hydrogen-passivated (2×1) reconstruction of the silicon (001) surface, outside the reaction site, reaction H2O(g) → OH* + H* (dissociative adsorption) at neighbouring atoms of two dimers in one row (bare Si and bare Si), slab model with a 2.36 nm² lateral cell / rev-vdW-DF2//r2SCAN+rVV10 (remark: not checked against measurements) / E_ads before reaction (negative = bound) -0.80 eV / reaction energy with the separated reactants as the zero of energy, to the product -2.81 eV